DFT results

Compound & Symmetry & System & Method & Transverse strain (along [001], at 15% tensile strain) [%] \\
\hline
cubic AlRu & Pm-3m & in tension along [210], other stresses relaxed & r2SCAN meta-GGA & -3.7 \\